Computed values

With r2SCAN meta-GGA, we obtain for a F atom occupying an O lattice site (FO) (next to 3 Ir) in Ir3O8Ti (space group R-3) (sublattice concentration 1/16) a substitution energy E_sub of 0.02 eV.

Calculations on a P atom occupying a N lattice site (PN) (site 3 of 3) in ordered W0.2Mo0.8N (space group P-6m2) (sublattice concentration 1/20) with r2SCAN meta-GGA yield a substitution energy E_sub of 1.14 eV.

With r²SCAN-L, we obtain for an Au atom occupying a Si lattice site (AuSi) in barium silicide (space group P6/mmm) (sublattice concentration 1/24) (remark: doubtful: it includes the strain energy of another functional's geometry) a substitution energy E_sub of -1.52 eV.

Calculations on Br substituting for Te in Li2PdTeO6 (space group R3) (1 in 4) with r²SCAN+rVV10 yield a substitution energy E_sub of 6.94 eV.

With PET-MAD-S 1.6 (machine-learned potential), we obtain for an In atom occupying a Pb lattice site (InPb) in CLa3Pb (space group R-3m) (sublattice concentration 1/7) a substitution energy E_sub of 0.40 eV.

Calculations on a Cu atom occupying a Ni lattice site (CuNi) (site 1 of 3) in Mg3Ni5O8 (space group R-3m) (sublattice concentration 1/10) with HSE06 hybrid DFT (remark: not the ground state; doubtful: it includes the strain energy of another functional's geometry) yield a substitution energy E_sub of 2.46 eV.

Calculations on an Al atom occupying a Pt lattice site (AlPt) in PtRh2 (space group P-3m1) (sublattice concentration 1/9) with r²SCAN+SOC (remark: doubtful: it includes the strain energy of another functional's geometry) yield a substitution energy E_sub of -2.50 eV.

Calculations on an As atom occupying a Sb lattice site (AsSb) (next to 3 Al and 1 Ga) in ordered Ga0.25Al0.75Sb (space group Pmm2) (sublattice concentration 1/16) with r²SCAN+D3(BJ)-ATM yield a substitution energy E_sub of -0.49 eV.

With PET-OMat-S (machine-learned potential), we obtain for In substituting for Al in YSc2Al (space group P4mm) (1 in 8) a substitution energy E_sub of -0.05 eV.

With SevenNet-0 (machine-learned potential), we obtain for a Pb atom occupying a Ge lattice site (PbGe) in Cu2GeTe4Zn (space group I-42m) (sublattice concentration 1/4) a substitution energy E_sub of 0.12 eV.

Calculations on a Pb atom occupying a Ta lattice site (PbTa) in Mo6Ta (space group R-3) (sublattice concentration 1/5) with r²SCAN-L (remark: doubtful: it includes the strain energy of another functional's geometry) yield a substitution energy E_sub of 2.97 eV.

With MACE-MPA-0 (machine-learned potential), we obtain for Cd substituting for In (6-fold site) in SrIn5 (space group F-43m) (1 in 20) a substitution energy E_sub of 0.03 eV.

With r²SCAN+rVV10, we obtain for an Au atom occupying a Ni lattice site (AuNi) (next to 4 Co, 2 Fe, 2 Mn and 4 Ni) in Co2FeMnNi4 (space group P-4m2) (sublattice concentration 1/16) a substitution energy E_sub of 0.48 eV.

Calculations on Pt substituting for Co in Ta2CoSi2 (space group C2/m) (1 in 6) with PET-OMat-S (machine-learned potential) yield a substitution energy E_sub of 0.40 eV.

Calculations on an Al atom occupying a B lattice site (AlB) in nickel monoboride (space group C2/c) (sublattice concentration 1/16) with MACE-MPA-0 (machine-learned potential) yield a substitution energy E_sub of 1.44 eV.

With r2SCAN meta-GGA, we obtain for a Te atom occupying a Cl lattice site (TeCl) (4-fold site) in potassium trichloride (space group P-1) (sublattice concentration 1/24) a substitution energy E_sub of 0.51 eV.